{"compound": "bare Cu(100)", "system": "ordered monolayer of the thiol C11H24OS (R-SH → RS* + ½ H2, R = 11-hydroxyundecyl), 5.26 molecules per nm², 2 per cell", "method": "BEEF-vdW on rev-vdW-DF2 geometries", "remark": "this kind of calculation missed its lab check; without the metal adatoms that real thiolates bind; such changes were mostly too negative", "work function shift relative to the uncoated surface [eV]": -1.07}